According to RPBE//rev-vdW-DF2, Al(acetylacetonato)(CH3) on a (321)-oriented Mo substrate (acac: acetylacetonate) (remark: the same calculation in rev-vdW-DF2 missed its lab check) has a ΔE_form (ref. Al(s), CH4(g), H2O(g), H2(g)) of 3.85 eV.
According to HSE06 (relaxed in HSE06), interstitial O in amorphous Ga2O3 (mean over sites) (remark: a learned potential made the glass; not checked against measurements, and a related check on crystals missed; the RPA puts such levels lower in energy) has a (0/-2) defect level below the bottom of the conduction band of 1.66 eV.
According to RPBE//rev-vdW-DF2, the reaction Al(CH2CHCH2)(CH3)2* → Al(CH3)2* + CH2CHCH2* on Al/Ni-terminated NiAl(110) (remark: the saddle has no imaginary mode on a rigid slab) has an energy barrier for the surface reaction from the adsorbed initial state of 0.13 eV and a transition-state energy relative to the gas-phase reactant of 0.16 eV.
At the DFT-r2SCAN level, an extra In atom in amorphous SiO2 (mean over cells' lowest sites) (remark: not checked against measurements; a learned potential made the glass) shows a (+3/+1) defect level above the top of the valence band of 0.10 eV and a (+1/0) defect level above the top of the valence band of 4.88 eV.
At the DFT-PBEsol level, the band of the bend of SiH bonded to three Si (4 modes per cell) at the reacting site before the step GeH3* → GeH* + H2(g) (at two bonded surface atoms (Si-GeH3 and Si-H)) on otherwise H-terminated Si(110) (1.3 nm² cell) (remark: not checked against measurements) shows an IR band intensity per simulation cell (electric field along the surface normal) of 0.9 km/mol.
According to DFT-r2SCAN, an arsenic interstitial defect in rhombohedral AlF3 (remark: this charge state isn't settled) has a nearest-neighbor As-F distance (charge state +3) of 2.07 Å and a nearest-neighbor As-F distance (charge state -1) of 1.90 Å.
At the r2SCAN with semicore states level, an O atom (bonded to 2 In and 1 Ga at 1.84 to 2.20 Å) in amorphous InGaZnO4 generated with a cooling rate of 270 K/ps (defect-free, quenched sample 2) (remark: such values missed their lab check; a learned potential made the glass) shows a C_Q(¹⁷O) of 5.34 MHz.
At the ωB97M-V//ωB97X-D3(BJ) level, the unimolecular decomposition MoCl3I⁻ → I⁻ + MoCl3 in vacuum (remark: not checked against measurements) shows a dissociation energy at 0 K of 2.02 eV.
At the DFT-r2SCAN level, O interstitial in an Ru(0001)/amorphous HfO2/Ru(0001) stack (2.2 Å from the electrode's outer plane at interface 1, 10.5×10¹³ per cm²) (remark: one site in one model) shows a defect-to-electrode electron transfer (Bader charge analysis) of -0.93, a shortest bond length of the O atom, to Hf of 2.04 Å and a net Bader charge of the O atom of -1.30 e.
At the binary-encounter-Bethe (BEB) theory on Hartree-Fock orbitals with an ωB97M-V threshold level, gaseous BH2F (name: fluoroborane) (remark: not checked against measurements) shows a total ionization cross section at an incident electron energy of 200 eV of 2.86 Å², a total ionization cross section at an incident electron energy of 500 eV of 1.79 Å² and a total ionization cross section at an incident electron energy of 1000 eV of 1.11 Å².
According to a mean-field microkinetic model on r2SCAN+rVV10//rev-vdW-DF2 (worse than guessing on published processes), thermal Ru ALD on Ru(0001) using Ru(C6H6)(chd) followed by N2O (doses: 10 Pa for 2 s then 100 Pa for 10 s, with 5 s purges, chd: 1,3-cyclohexadiene) (remark: this model missed its lab check; the model has no sink for the precursor's carbon, so any that stays limits growth; no growth of Ru, with solid C favoured; that may be false, as this functional puts deposition too far uphill) has a net Ru loading per cycle at T = 100 °C of 0.00 atoms/nm².
At the DLPNO-CCSD(T)/CBS//B3LYP-D4 plus ωB97M-V/SMD solvation with no outer waters level, the reaction of [TaF3(OH)2(H2O)] with HF in water to give [TaF4(OH)(H2O)] and H2O (remark: not checked against measurements, and ωB97M-V/SMD's mean absolute error on binding constants is 8.1 log units) shows a log_10 K (25 °C) of 8.4.